First-principles data

When NaCaSb (sodium calcium antimonide) (P-62m) is calculated with HSE06, the computed band gap is 1.49 eV.
We ran r²SCAN on V₂NiC₂ (vanadium nickel carbide) (I4/mmm) and found that its computed band gap is 0.00 eV.
We ran PBE on FeLiO₆Si₂ pyroxene (C2/c) and found that its computed band gap is 1.27 eV.
We ran r²SCAN+rVV10 on MnPdBi (F-43m) and found that its computed band gap is 0.00 eV.